Relaxed structures from a DFT study of SiCl4 adsorbed on Si-terminated PtSi(011) (axes b < a < c) precovered with 3.8 CH2CHCH2 per nm²

They can include metastable forms and reference structures, such as a clean host or a free molecule. Learned potentials proposed many of the starting structures, and made any amorphous part.

A slab (C18Cl4H30Pt48Si49), relaxed in rev-vdW-DF2 with the first 48 atoms held:
149
Lattice="13.2958 0 0 -5.9615 11.8844 0 0 0 27.5" pbc="T T F"
Si 6.135 1.099 6
Si 12.101 1.52 6
Si 1.321 4.07 6
Si 7.286 4.491 6
Si -3.494 7.041 6
Si 2.472 7.462 6
Si 4.988 10.012 6
Si -2.342 10.433 6
Pt 3.877 0.831 6.859
Pt 8.06 2.352 6.859
Pt -0.938 3.802 6.859
Pt 3.245 5.323 6.859
Pt 7.544 6.773 6.859
Pt -1.569 8.294 6.859
Pt 2.729 9.744 6.859
Pt 6.912 11.265 6.859
Pt 10.164 0.376 7.21
Pt 1.167 1.826 7.21
Pt 5.35 3.347 7.21
Pt 9.648 4.797 7.21
Pt 0.535 6.318 7.21
Pt 4.834 7.768 7.21
Pt -4.279 9.289 7.21
Pt 0.019 10.739 7.21
Si 7.906 0.108 8.069
Si 10.422 2.658 8.069
Si 3.091 3.079 8.069
Si 5.607 5.629 8.069
Si -1.723 6.051 8.069
Si 0.793 8.601 8.069
Si 6.758 9.022 8.069
Si -4.021 11.572 8.069
Si 4.608 0.151 9.099
Si 7.124 2.701 9.099
Si -0.206 3.122 9.099
Si 2.31 5.672 9.099
Si 8.275 6.093 9.099
Si -2.505 8.643 9.099
Si 3.461 9.065 9.099
Si 5.977 11.615 9.099
Pt 0.567 0.984 9.958
Pt 4.866 2.433 9.958
Pt 9.049 3.955 9.958
Pt 0.051 5.405 9.958
Pt 4.234 6.926 9.958
Pt 8.533 8.376 9.958
Pt -0.58 9.897 9.958
Pt 3.719 11.347 9.958
Pt -2.692 6.403 10.246
Pt 6.938 0.469 10.279
Pt 11.181 1.955 10.255
Pt 2.121 3.437 10.279
Pt 6.363 4.925 10.254
Pt 1.55 7.904 10.261
Pt 5.791 9.379 10.254
Pt -3.265 10.877 10.251
Si 2.85 1.295 11.08
Si 8.938 1.642 11.087
Si -1.942 4.251 11.086
Si 4.124 4.608 11.084
Si 6.532 7.226 11.088
Si -0.705 7.592 11.079
Si 1.704 10.211 11.086
Si 7.774 10.573 11.091
Si -0.43 1.177 12.316
Si 5.524 1.617 12.293
Si 8.027 4.143 12.299
Si 0.721 4.56 12.28
Si 3.222 7.099 12.29
Si 9.186 7.543 12.271
Si -1.561 10.085 12.288
Si 4.358 10.542 12.292
Pt 10.52 0.978 13.038
Pt 5.702 3.933 13.042
Pt 10.026 5.328 12.969
Pt 0.894 6.885 13.014
Pt 5.194 8.304 12.992
Pt -3.92 9.871 12.982
Pt 3.596 0.388 13.146
Pt 1.548 2.357 13.108
Pt 0.4 11.289 13.1
Pt 7.815 1.859 13.176
Pt -1.217 3.373 13.208
Pt 3.006 4.811 13.175
Pt 7.247 6.339 13.199
Pt -1.831 7.79 13.195
Pt 2.434 9.302 13.159
Pt 6.636 10.757 13.21
Si 1.338 0.096 14.095
Si 3.823 2.686 14.136
Si 9.781 3.125 14.108
Si -0.98 5.671 14.087
Si 4.958 6.085 14.11
Si 7.506 8.635 14.072
Si 0.177 9.025 14.093
Si 2.677 11.621 14.119
C -1.664 7.693 15.51
C 6.867 10.623 15.534
H -2.708 7.869 15.79
C -0.713 8.845 15.786
H 5.827 10.797 15.825
C -5.483 11.775 15.79
H 5.07 0.401 15.922
H 7.362 4.043 15.909
C -1.154 6.306 15.872
C 7.375 9.231 15.874
H -1.27 9.784 15.942
H -0.081 0.823 15.958
C 4.257 2.439 15.996
C 9.445 3.348 15.984
C 4.644 6.216 15.999
H 2.449 6.407 16
H 3.467 10.319 16.041
C 3.07 11.348 15.981
H 5.246 2.916 16.116
H 9.836 0.16 16.273
H 9.194 2.335 16.34
C 8.349 4.299 16.315
H 4.671 5.167 16.346
C 4.324 1.017 16.437
H -1.908 5.717 16.414
H -0.216 6.313 16.448
H 5.509 6.734 16.445
C 3.363 6.866 16.398
H 6.624 8.641 16.423
H 8.324 9.225 16.432
H 10.398 3.646 16.452
H 3.524 3.01 16.592
H -0.043 8.671 16.646
H 1.017 10.855 16.601
H -4.783 11.612 16.627
C 1.863 11.51 16.84
Cl 0.552 3.418 16.856
C 8.483 5.425 17.026
H 7.631 6.078 17.221
C 3.266 7.953 17.171
C 3.569 0.472 17.399
H 2.299 8.389 17.43
H 9.443 5.73 17.45
H 4.152 8.443 17.586
H -2.286 11.306 17.68
C 7.685 0.508 17.836
H 2.829 1.059 17.949
H 8.494 1.183 18.126
H 6.752 0.583 18.398
Cl 11.752 1.452 18.536
Si -0.263 3.034 18.684
Cl -1.294 4.665 19.338
Cl 1.213 2.584 20.013

A slab (C18Cl4H30Pt48Si49), relaxed in rev-vdW-DF2 with the first 48 atoms held:
149
Lattice="13.2958 0 0 -5.9615 11.8844 0 0 0 27.5" pbc="T T F"
Si 6.135 1.099 6
Si 12.101 1.52 6
Si 1.321 4.07 6
Si 7.286 4.491 6
Si -3.494 7.041 6
Si 2.472 7.462 6
Si 4.988 10.012 6
Si -2.342 10.433 6
Pt 3.877 0.831 6.859
Pt 8.06 2.352 6.859
Pt -0.938 3.802 6.859
Pt 3.245 5.323 6.859
Pt 7.544 6.773 6.859
Pt -1.569 8.294 6.859
Pt 2.729 9.744 6.859
Pt 6.912 11.265 6.859
Pt 10.164 0.376 7.21
Pt 1.167 1.826 7.21
Pt 5.35 3.347 7.21
Pt 9.648 4.797 7.21
Pt 0.535 6.318 7.21
Pt 4.834 7.768 7.21
Pt -4.279 9.289 7.21
Pt 0.019 10.739 7.21
Si 7.906 0.108 8.069
Si 10.422 2.658 8.069
Si 3.091 3.079 8.069
Si 5.607 5.629 8.069
Si -1.723 6.051 8.069
Si 0.793 8.601 8.069
Si 6.758 9.022 8.069
Si -4.021 11.572 8.069
Si 4.608 0.151 9.099
Si 7.124 2.701 9.099
Si -0.206 3.122 9.099
Si 2.31 5.672 9.099
Si 8.275 6.093 9.099
Si -2.505 8.643 9.099
Si 3.461 9.065 9.099
Si 5.977 11.615 9.099
Pt 0.567 0.984 9.958
Pt 4.866 2.433 9.958
Pt 9.049 3.955 9.958
Pt 0.051 5.405 9.958
Pt 4.234 6.926 9.958
Pt 8.533 8.376 9.958
Pt -0.58 9.897 9.958
Pt 3.719 11.347 9.958
Pt -2.692 6.403 10.248
Pt 6.938 0.468 10.278
Pt 11.181 1.955 10.252
Pt 2.121 3.437 10.277
Pt 6.364 4.924 10.252
Pt 1.551 7.905 10.263
Pt 5.791 9.377 10.255
Pt -3.265 10.877 10.251
Si 2.85 1.295 11.08
Si 8.938 1.641 11.088
Si -1.942 4.25 11.085
Si 4.124 4.609 11.078
Si 6.532 7.225 11.089
Si -0.702 7.592 11.08
Si 1.706 10.21 11.09
Si 7.773 10.572 11.091
Si -0.431 1.174 12.315
Si 5.524 1.613 12.293
Si 8.028 4.136 12.301
Si 0.717 4.564 12.281
Si 3.219 7.1 12.293
Si 9.186 7.541 12.269
Si -1.562 10.083 12.288
Si 4.359 10.537 12.294
Pt 10.521 0.974 13.029
Pt 5.703 3.928 13.034
Pt 10.024 5.323 12.97
Pt 0.89 6.889 13.018
Pt 5.193 8.3 12.997
Pt -3.919 9.869 12.981
Pt 3.593 0.388 13.147
Pt 1.544 2.358 13.105
Pt 0.397 11.289 13.096
Pt 7.817 1.853 13.182
Pt -1.217 3.372 13.207
Pt 3.005 4.809 13.167
Pt 7.249 6.335 13.199
Pt -1.834 7.788 13.191
Pt 2.434 9.302 13.169
Pt 6.637 10.753 13.212
Si 1.337 0.097 14.095
Si 3.818 2.685 14.13
Si 9.782 3.117 14.11
Si -0.984 5.672 14.088
Si 4.958 6.076 14.105
Si 7.509 8.631 14.071
Si 0.178 9.031 14.105
Si 2.671 11.608 14.119
C -1.677 7.697 15.503
C 6.873 10.617 15.534
H -2.726 7.856 15.779
C -0.746 8.864 15.777
H 5.833 10.78 15.832
C -5.486 11.777 15.789
H -0.093 0.822 15.949
C -1.147 6.319 15.872
C 7.397 9.23 15.874
H -1.311 9.803 15.904
H 5.055 0.429 15.973
C 4.233 2.471 15.997
C 9.486 3.366 15.993
H 7.348 3.869 16
C 4.685 6.185 16.001
C 3.058 11.429 15.994
H 5.216 2.96 16.116
H 2.548 5.667 16.136
H 9.888 0.207 16.162
H 3.376 10.393 16.195
C 8.328 4.242 16.322
H 9.345 2.354 16.409
H 10.426 3.768 16.407
H 5.053 5.209 16.37
H -1.88 5.728 16.439
H -0.197 6.343 16.425
H 5.361 6.963 16.393
H 6.666 8.639 16.445
H 8.359 9.237 16.41
C 4.304 1.057 16.466
C 3.285 6.417 16.451
H 3.493 3.051 16.575
H -0.087 8.72 16.648
H -4.79 11.624 16.631
H 7.476 0.956 16.701
C 1.902 11.824 16.85
Cl 0.446 3.385 16.868
C 8.401 5.437 16.92
H 7.506 6.03 17.113
H 9.354 5.861 17.245
C 2.879 7.464 17.175
C 3.54 0.53 17.43
H 1.835 7.579 17.473
H 3.578 8.238 17.505
C 1.303 11.036 17.749
H -2.315 11.37 17.731
H 1.653 10.019 17.935
H 2.791 1.125 17.958
H 0.449 11.388 18.33
Cl 11.667 1.379 18.526
Si -0.387 2.988 18.686
Cl -1.461 4.601 19.316
Cl 1.082 2.578 20.036

A slab (C18Cl4H30Pt48Si49), relaxed in rev-vdW-DF2 with the first 48 atoms held:
149
Lattice="13.2958 0 0 -5.9615 11.8844 0 0 0 27.5" pbc="T T F"
Si 6.135 1.099 6
Si 12.101 1.52 6
Si 1.321 4.07 6
Si 7.286 4.491 6
Si -3.494 7.041 6
Si 2.472 7.462 6
Si 4.988 10.012 6
Si -2.342 10.433 6
Pt 3.877 0.831 6.859
Pt 8.06 2.352 6.859
Pt -0.938 3.802 6.859
Pt 3.245 5.323 6.859
Pt 7.544 6.773 6.859
Pt -1.569 8.294 6.859
Pt 2.729 9.744 6.859
Pt 6.912 11.265 6.859
Pt 10.164 0.376 7.21
Pt 1.167 1.826 7.21
Pt 5.35 3.347 7.21
Pt 9.648 4.797 7.21
Pt 0.535 6.318 7.21
Pt 4.834 7.768 7.21
Pt -4.279 9.289 7.21
Pt 0.019 10.739 7.21
Si 7.906 0.108 8.069
Si 10.422 2.658 8.069
Si 3.091 3.079 8.069
Si 5.607 5.629 8.069
Si -1.723 6.051 8.069
Si 0.793 8.601 8.069
Si 6.758 9.022 8.069
Si -4.021 11.572 8.069
Si 4.608 0.151 9.099
Si 7.124 2.701 9.099
Si -0.206 3.122 9.099
Si 2.31 5.672 9.099
Si 8.275 6.093 9.099
Si -2.505 8.643 9.099
Si 3.461 9.065 9.099
Si 5.977 11.615 9.099
Pt 0.567 0.984 9.958
Pt 4.866 2.433 9.958
Pt 9.049 3.955 9.958
Pt 0.051 5.405 9.958
Pt 4.234 6.926 9.958
Pt 8.533 8.376 9.958
Pt -0.58 9.897 9.958
Pt 3.719 11.347 9.958
Pt 6.936 0.461 10.246
Pt 11.179 1.961 10.26
Pt 2.124 3.437 10.254
Pt 6.364 4.934 10.252
Pt -2.692 6.411 10.278
Pt 1.553 7.898 10.254
Pt 5.788 9.379 10.281
Pt -3.265 10.867 10.253
Si 2.866 1.283 11.087
Si 8.924 1.65 11.08
Si -1.963 4.268 11.085
Si 4.107 4.631 11.092
Si 6.516 7.237 11.081
Si -0.69 7.584 11.084
Si 1.726 10.193 11.086
Si 7.791 10.55 11.083
Si -0.444 1.157 12.29
Si 5.521 1.602 12.271
Si 8.066 4.143 12.289
Si 0.693 4.598 12.291
Si 3.239 7.119 12.316
Si 9.19 7.557 12.292
Si -1.6 10.084 12.297
Si 4.389 10.502 12.281
Pt 10.524 0.942 13.015
Pt 1.529 2.361 12.991
Pt 5.709 3.93 12.985
Pt 0.892 6.92 13.033
Pt -3.925 9.875 13.039
Pt 0.398 11.27 12.971
Pt 10.028 5.346 13.099
Pt 7.26 6.331 13.147
Pt 5.214 8.3 13.114
Pt 3.583 0.396 13.196
Pt 7.8 1.848 13.198
Pt -1.233 3.359 13.158
Pt 2.97 4.816 13.214
Pt -1.814 7.8 13.172
Pt 2.451 9.315 13.208
Pt 6.675 10.753 13.175
Si 1.294 0.141 14.108
Si 3.84 2.691 14.071
Si 9.806 3.082 14.094
Si -0.989 5.679 14.115
Si 5.001 6.041 14.104
Si 7.494 8.627 14.135
Si 0.151 9.065 14.104
Si 2.688 11.612 14.088
C 7.97 1.75 15.513
C 3.2 4.674 15.539
H 6.926 1.921 15.798
C 8.919 2.905 15.787
H 2.16 4.846 15.827
C 4.146 5.826 15.804
C 8.489 0.366 15.874
C 3.709 3.281 15.874
H 8.36 3.843 15.942
H 8.785 6.352 15.91
H -2.264 9.985 15.925
C 0.983 0.274 15.996
H 12.094 0.544 16.005
H -0.187 4.376 16.027
C -0.587 5.405 15.975
H 3.588 6.757 15.993
C 7.94 8.377 15.991
C -0.185 9.277 15.98
H -4.372 8.865 16.11
H 0.216 6.101 16.268
H -0.451 8.264 16.328
C -1.271 10.238 16.317
H -4.996 11.108 16.341
H 9.439 0.384 16.428
H 1.869 0.754 16.446
C -0.27 0.974 16.395
H 2.958 2.689 16.421
H 4.659 3.274 16.431
C 8.024 6.952 16.422
H 0.772 9.559 16.45
H 1.788 11.658 16.433
H 9.589 2.733 16.648
H 10.654 4.913 16.593
H 4.852 5.65 16.633
H 7.202 8.936 16.593
C -1.791 5.558 16.84
Cl 4.31 9.393 16.794
C -1.123 11.369 17.017
H 3.991 0.143 17.215
C -0.326 2.069 17.161
H 12.019 2.538 17.422
C 7.266 6.388 17.369
H -0.157 11.675 17.428
H 0.578 2.53 17.57
H 7.385 5.337 17.642
C -1.92 6.424 17.852
H 6.509 6.959 17.913
H -1.103 7.086 18.15
H -2.848 6.496 18.42
Si 3.989 9.802 18.767
Cl 1.983 9.822 19.142
Cl 4.789 11.617 19.219
Cl 4.865 8.366 19.918

A slab (C18Cl4H30Pt48Si49), relaxed in rev-vdW-DF2 with the first 48 atoms held:
149
Lattice="13.2958 0 0 -5.9615 11.8844 0 0 0 27.5" pbc="T T F"
Si 6.135 1.099 6
Si 12.101 1.52 6
Si 1.321 4.07 6
Si 7.286 4.491 6
Si -3.494 7.041 6
Si 2.472 7.462 6
Si 4.988 10.012 6
Si -2.342 10.433 6
Pt 3.877 0.831 6.859
Pt 8.06 2.352 6.859
Pt -0.938 3.802 6.859
Pt 3.245 5.323 6.859
Pt 7.544 6.773 6.859
Pt -1.569 8.294 6.859
Pt 2.729 9.744 6.859
Pt 6.912 11.265 6.859
Pt 10.164 0.376 7.21
Pt 1.167 1.826 7.21
Pt 5.35 3.347 7.21
Pt 9.648 4.797 7.21
Pt 0.535 6.318 7.21
Pt 4.834 7.768 7.21
Pt -4.279 9.289 7.21
Pt 0.019 10.739 7.21
Si 7.906 0.108 8.069
Si 10.422 2.658 8.069
Si 3.091 3.079 8.069
Si 5.607 5.629 8.069
Si -1.723 6.051 8.069
Si 0.793 8.601 8.069
Si 6.758 9.022 8.069
Si -4.021 11.572 8.069
Si 4.608 0.151 9.099
Si 7.124 2.701 9.099
Si -0.206 3.122 9.099
Si 2.31 5.672 9.099
Si 8.275 6.093 9.099
Si -2.505 8.643 9.099
Si 3.461 9.065 9.099
Si 5.977 11.615 9.099
Pt 0.567 0.984 9.958
Pt 4.866 2.433 9.958
Pt 9.049 3.955 9.958
Pt 0.051 5.405 9.958
Pt 4.234 6.926 9.958
Pt 8.533 8.376 9.958
Pt -0.58 9.897 9.958
Pt 3.719 11.347 9.958
Pt 2.122 3.432 10.247
Pt 6.936 0.466 10.28
Pt 11.178 1.954 10.253
Pt 6.365 4.932 10.26
Pt -2.69 6.407 10.255
Pt 1.549 7.905 10.251
Pt 5.791 9.382 10.279
Pt -3.262 10.869 10.255
Si 2.873 1.28 11.086
Si 8.939 1.637 11.083
Si -1.949 4.254 11.088
Si 4.111 4.621 11.078
Si 6.519 7.239 11.085
Si -0.708 7.601 11.092
Si 1.703 10.208 11.08
Si 7.792 10.555 11.087
Si -0.452 1.169 12.3
Si 5.537 1.588 12.281
Si 8.038 4.126 12.291
Si 0.704 4.572 12.271
Si 3.252 7.114 12.288
Si 9.174 7.569 12.292
Si -1.576 10.089 12.316
Si 4.379 10.528 12.292
Pt 10.52 0.961 13.038
Pt 1.544 2.356 12.973
Pt 5.709 3.914 13.014
Pt 10.009 5.331 12.994
Pt 0.894 6.9 12.984
Pt -3.922 9.89 13.037
Pt 5.215 8.317 13.099
Pt 2.448 9.301 13.145
Pt 0.402 11.269 13.108
Pt 3.598 0.401 13.207
Pt 7.824 1.837 13.175
Pt -1.233 3.367 13.198
Pt 2.982 4.819 13.193
Pt 7.249 6.329 13.157
Pt -1.844 7.786 13.214
Pt 6.671 10.771 13.177
Si 1.304 0.151 14.113
Si 3.833 2.701 14.086
Si 9.775 3.111 14.112
Si -0.975 5.662 14.072
Si 4.991 6.053 14.092
Si 7.493 8.647 14.118
Si 0.189 9.011 14.101
Si 2.682 11.596 14.134
C 3.147 4.725 15.507
C -1.611 7.649 15.54
H 2.101 4.899 15.788
C 4.096 5.879 15.783
H -2.651 7.824 15.828
C -0.662 8.798 15.802
H 12.217 1.148 15.886
C 3.661 3.341 15.869
C -1.106 6.255 15.876
H 3.538 6.818 15.934
H 3.93 9.297 15.908
C 0.968 0.353 15.992
C 9.463 3.231 16.002
H 7.268 3.411 16.009
H 8.274 7.328 16.032
C 7.886 8.362 15.979
H -1.218 9.73 15.993
C 3.14 11.344 15.987
H 4.14 11.805 16.088
C -0.094 1.343 16.33
H 9.492 2.18 16.343
H 8.696 9.048 16.279
H -5.295 11.229 16.323
H 2.915 2.749 16.419
H 4.604 3.356 16.435
C 8.181 3.875 16.405
H -1.859 5.665 16.421
H -0.157 6.245 16.434
C 3.194 9.921 16.429
H 1.928 0.601 16.478
H 10.328 3.747 16.451
H 8.391 0.044 16.594
Cl 5.474 0.516 16.646
H 4.763 5.707 16.646
H 5.823 7.89 16.587
H 0.046 8.622 16.628
C 6.679 8.527 16.838
C 0.067 2.432 17.09
C 8.079 4.961 17.179
H -0.761 3.115 17.285
H 7.111 5.391 17.441
C 2.442 9.381 17.396
H 1.026 2.675 17.557
H 8.963 5.456 17.593
H 2.542 8.33 17.675
C 6.553 9.395 17.849
H 1.711 9.971 17.954
H 7.375 10.049 18.151
H 5.622 9.476 18.411
Si 5.435 0.558 18.684
Cl 4.06 1.917 19.331
Cl 7.279 1.069 19.379
Cl -1.039 10.594 19.378
